DFT results

| formula | space group | functional | result |
|---|---|---|---|
| GdInO₃ | Pnma | r2SCAN meta-GGA | average QTAIM charge of Gd 2.16 e; average QTAIM charge of In 1.94 e; average QTAIM charge of O -1.37 e |
| SrCa₂GeO | P4/mmm | r2SCAN meta-GGA | average QTAIM charge of Sr 1.33 e; average QTAIM charge of Ca 1.37 e; average QTAIM charge of Ge -2.51 e; average QTAIM charge of O -1.56 e |